First-principles data

Within r²SCAN, Li3Pt3H4 (Pmmm) is found to have a density of 10.91 g/cm³, an energy above competing phases of 22 meV/atom, a cohesive energy of 3.58 eV/atom and a states at Fermi level of 0.16 per eV per atom.

TaNbNF₇ (Ima2, #46) was studied in r2SCAN+D4, where its formation energy equals -3.05 eV/atom.

Within anisotropic Eliashberg theory in PBEsol, LaIrIn₅ (P4/mmm, #123) is found to have a superconducting temperature by anisotropic Eliashberg theory of 0.0 K.

cubic antiperovskite Na₃OCl was studied in the Bethe-Salpeter equation (on r2SCAN's bands), where its binding energy of the lowest singlet exciton by the Bethe-Salpeter equation equals 0.765 eV, its height of the first bright exciton above the lowest singlet equals 0.000 meV, its separation of the lowest singlet from the first that isn't dark equals 0.000 meV, its total oscillator strength of the first bright exciton equals 2.33 per nm³ and its best-polarised oscillator strength of the first bright exciton equals 2.3 per nm³.

BiInTeSe₂ (R3m, #160) was studied in HSE06+D3, where its computed least direct gap equals 0.96 eV, its density equals 7.51 g/cm³ and its energy above competing phases equals 8 meV/atom.

Within r²SCAN, Li₃PdHF₂ (P-6m2, #187) is found to have a net magnetic moment of 0.00 μB/atom.

Within r²SCAN, BeSO4 (I-4) is found to have a net magnetic moment of 0.00 μB/atom.

NaHfRuH₆ (F-43m, #216) was studied in r²SCAN, where its volume equals 8.3 Å³/atom.

ZrV₂H₃ (R-3m, #166) was studied in r²SCAN, where its volume equals 9.6 Å³/atom.

Within HSE06, Sr₄Ga(CN₂)N₃ (P2₁/c, #14) is found to have a computed least direct gap of 2.57 eV.

SrCa₃Br₄F₄ (P4mm, #99) was studied in r2SCAN+rVV10, where its change of the mean refractive index with pressure equals 26.43 10⁻³ per GPa, its largest stress-optic coefficient equals 14.1 per TPa, its largest acousto-optic figure of merit for longitudinal sound equals 33.96 10⁻¹⁵ s³/kg and its largest Brillouin figure n⁷p²/ρv equals 215.6 10⁻⁹ m² s/kg.

Within r²SCAN, LiSrSnSi (Cmcm) is found to have a formation energy of -0.49 eV/atom.

Within r²SCAN, Li₄FeSb₂ (Cm, #8) is found to have a hole mass in the heaviest direction of 1.70 mₑ, a holes' distance to the next band at their edge of 0.23 eV, an electrons' least distance to the next band, among the states near their edge of 0.12 eV, a holes' least distance to the next band, among the states near their edge of 0.15 eV, a distance from the electrons' edge to the other spin's of 0.00 eV and a distance from the holes' edge to the other spin's of 0.00 eV.

SnBrCl (Pnma, #62) was studied in HSE06, where its computed band gap equals 3.55 eV.

KNb₄O₅F (P4/mmm, #123) was studied in anisotropic Eliashberg theory in r2SCAN, where its superconducting temperature by anisotropic Eliashberg theory in r2SCAN equals 0.0 K.

Sr4PbO5 (I4/m) was studied in r²SCAN, where its density equals 6.14 g/cm³, its energy above competing phases equals 21 meV/atom and its cohesive energy equals 5.03 eV/atom.